PBEsol+DMFT gives Zr2Ru3NiSi2Ge [Amm2] a max. long-lived d moment (PM state) of 0.131 μB, a largest instantaneous d-shell magnetic moment of 1.471 μB and a ratio of the quasiparticle effective mass to the band mass of 1.154.
PBEsol+DMFT gives Mo3MnGa2C2 [P3m1] a max. long-lived d moment (PM state) of 1.816 μB and a largest instantaneous d-shell magnetic moment of 2.556 μB.